* K3Ca2BiO6 [C2/m], (10-1) surface: DFT-r2SCAN ionization potential 3.84 eV
* chalcopyrite BeSnP2: DFT-HSE06 computed E_g (direct) 1.76 eV, computed E_gap with SO coupling 1.60 eV
* calcium gadolinium telluride CaGd2Te4 [C2/m]: DFT-HSE06 computed bandgap energy 1.55 eV
* intermetallic Ca2Pd3Cu [R-3m], (21-31) slab: r²SCAN+rVV10 surface energy γ 1.39 J m⁻²
* Ag18PdN6Se5O18 [P1]: DFT-r2SCAN mass density 6.64 g/cm³, E_coh 3.10 eV per atom
* 2H-GaS: the Wannier-Mott model (on r²SCAN's masses and permittivity) (remark: by the Wannier-Mott model) computed exciton binding energy E_b accounted for in the optical band gap 0.06 eV
* Ni2O(PO4) [I41/amd]: DFT-r2SCAN mass density 4.61 g/cm³, energy relative to the most stable decomposition products -5 meV atom⁻¹, E_coh 5.07 eV per atom, D(E_F) 0.09 per eV per atom
* lanthanum beryllium scandium sulfide La3BeScS7 [P63]: DFT-HSE06 enthalpy of formation -2.13 eV per atom
* Mn4Fe8Ge3Si [C2/m], (010) slab, slab: large: learned potential, on a structure that it relaxed and DFT didn't sulfur adsorption energy predicted by a machine-learning interatomic potential on a structure optimised by the potential rather than by DFT -2.91 eV
* MgCd3Te4 [Amm2]: HSEsol V/N 33.9 Å³ per atom
* barium erbium bismuth oxide Ba2ErBiO6 [C2/m], Ti on the Bi site (TiBi): r²SCAN, against HSE06's band edges (remark: 4f levels left out) donor depth below E_c 2.43 eV, E_A − E_V 1.24 eV, deepest defect level measured from the nearest band edge 1.24 eV
* CaF2-type CoSi2, (111) slab, sites: 2: RPA, on RPBE's structures RPA adsorption energy of CO -1.28 eV
* Tl3AsSe3 [R3m], (11-20) surface: DFT-r2SCAN surface energy γ 0.23 J m⁻²
* Cd2SnO4 [Pbam]: r²SCAN+rVV10 energy separation to the next conduction band at the CBM 3.22 eV, smallest energy separation to the next band among states near the valence band maximum 0.00 eV, hole effective mass in the lightest direction 1.65 m0, highest hole effective mass in any crystal direction 46.93 m0, depth of the highest opposite-spin valence state below the valence band maximum 0.00 eV, energy separation between the highest and second-highest valence bands at the VBM k-point 0.01 eV
* titanium iridium boride Ti11IrB24 [R-3m], (12-32) slab: DFT-r2SCAN surface energy γ 3.01 J m⁻²
* scandium sulfide Sc5S3 [Pnma], (001) slab: DFT-r2SCAN (remark: perhaps lowered by a distortion) surface energy γ 0.99 J m⁻²